DFT results

Calculations on Au4Pd4Ba3 in I-42m, no. 121 with HSE06 (remark: doubtful: the average over energy may be far from the value at the Fermi level itself, and can even change the other way) yield a density of states within about 0.4 eV of the Fermi energy of 0.130 states/eV per atom. With optPBE-vdW, we obtain for the neutral oxygen interstitial (O_i) in AgPd14Mn in P4/mmm, no. 123 (supercell of 32 atoms) a density of states within about 0.4 eV of the Fermi energy of 1.246 states/eV per atom, a spin polarisation near the Fermi level of 3.30 %, a total spin moment per cell of 10.51 μB and a maximum spin magnetic moment on a single atom of 3.876 μB. Calculations on Mn2TiCrZr2 in Cmcm, no. 63 with r2SCAN yield a density of states within about 0.4 eV of the Fermi energy of 0.904 states/eV per atom. Calculations on SrRhGe3 in I4mm with BEEF-vdW yield a density of states within about 0.4 eV of the Fermi energy of 0.389 states/eV per atom. Calculations on YbSb2O4Br in P4/mmm, no. 123 with r2SCAN yield a density of states within about 0.4 eV of the Fermi energy of 0.266 states/eV per atom. With HSE06, we obtain for a potassium dopant on a strontium site (KSr) in AgPdSr2 in P4/mmm, no. 123 (site fraction 1/16) a density of states within about 0.4 eV of the Fermi energy of 0.388 states/eV per atom. Calculations on Sc2FeSiGe in Imm2, no. 44 with r²SCAN+rVV10 yield a density of states within about 0.4 eV of the Fermi energy of 0.613 states/eV per atom. Calculations on a neutral manganese vacancy defect (VMn) in a sheet of MnCrSe4 (supercell of 36 atoms) with GAM yield a density of states within about 0.4 eV of the Fermi energy of 0.484 states/eV per atom, a spin polarisation near the Fermi level of 53.84 %, a total spin moment per cell of 25.09 μB and a maximum spin magnetic moment on a single atom of 3.408 μB. Calculations on a neutral manganese vacancy defect (VMn) in MnCu3LiSe4 in P-43m, no. 215 (supercell of 36 atoms) with r2SCAN yield a density of states within about 0.4 eV of the Fermi energy of 0.579 states/eV per atom, a spin polarisation near the Fermi level of 33.24 %, a total spin moment per cell of 8.537 μB and a maximum spin magnetic moment on a single atom of 3.524 μB. Calculations on InTi2N MAX phase with r²SCAN+rVV10 yield a density of states within about 0.4 eV of the Fermi energy of 0.496 states/eV per atom. With AM05, we obtain for Ga2Co in Fddd, no. 70 a density of states within about 0.4 eV of the Fermi energy of 0.655 states/eV per atom. With optB88-vdW, we obtain for ZnScMg2 in I4/mmm, no. 139 a density of states within about 0.4 eV of the Fermi energy of 0.536 states/eV per atom. Calculations on ordered SrMg0.5Zn0.5 in P4/mmm, no. 123 with PBEsol yield a density of states within about 0.4 eV of the Fermi energy of 0.783 states/eV per atom, a Voigt–Reuss–Hill shear modulus of 14.63 GPa, a modulus of elasticity (Hill average) of 36.45 GPa, an elastic modulus C11 of 39.18 GPa, an elastic modulus C12 of 15.20 GPa and an elastic modulus C13 of 19.27 GPa. With PBEsol, we obtain for SnZn8Cu4 in C2/m, no. 12 a density of states within about 0.4 eV of the Fermi energy of 0.295 states/eV per atom. Calculations on a gallium dopant on a silicon site (Ga_Si) (site 5 of 6) in VTi3Si8 in C2, no. 5 (site fraction 1/24) with r²SCAN+SOC yield a density of states within about 0.4 eV of the Fermi energy of 0.318 states/eV per atom. Calculations on an aluminum dopant on a nickel site (AlNi) in CuNi2Mo in P4/mmm, no. 123 (site fraction 1/16) with PBEsol yield a density of states within about 0.4 eV of the Fermi energy of 0.728 states/eV per atom. Calculations on Ga2Ag7Mg3 in I4/mmm, no. 139 with BLYP yield a density of states within about 0.4 eV of the Fermi energy of 0.264 states/eV per atom. Calculations on In substituting for Ta (7-fold site) in Ta3B4 in Immm (6.67% In) with PBEsol yield a density of states within about 0.4 eV of the Fermi energy of 0.246 states/eV per atom. With SOGGA, we obtain for MnCoLa2O6 in P2_1/c, no. 14 a density of states within about 0.4 eV of the Fermi energy of 0.376 states/eV per atom, a spin polarisation near the Fermi level of -88.11 % and a maximum spin magnetic moment on a single atom of 2.763 μB. Calculations on an yttrium dopant on a calcium site (YCa) in Co4CaP2 in P4_2/mnm, no. 136 (site fraction 1/4) with HSE06 yield a density of states within about 0.4 eV of the Fermi energy of 0.477 states/eV per atom. With r2SCAN, we obtain for magnesium at a substitutional site (MgSb) in rhombohedral Sb in R-3m, no. 166 (site fraction 1/32) a density of states within about 0.4 eV of the Fermi energy of 0.198 states/eV per atom. With mTASK, we obtain for a phosphorus dopant on a carbon site (PC) (next to 5 Nb) in NbTiCN in P-6m2, no. 187 (with 8.33% phosphorus) a density of states within about 0.4 eV of the Fermi energy of 0.444 states/eV per atom. With HSEsol, we obtain for Y4InS3 in I4/mmm a density of states within about 0.4 eV of the Fermi energy of 0.227 states/eV per atom, a Voigt–Reuss–Hill shear modulus of 52.31 GPa, a modulus of elasticity (Hill average) of 130.1 GPa, an elastic modulus C11 of 204.3 GPa, an elastic modulus C12 of 24.91 GPa and an elastic modulus C13 of 22.15 GPa. Calculations on InCdAu8Sb6 in Immm, no. 71 with WC yield a density of states within about 0.4 eV of the Fermi energy of 0.448 states/eV per atom.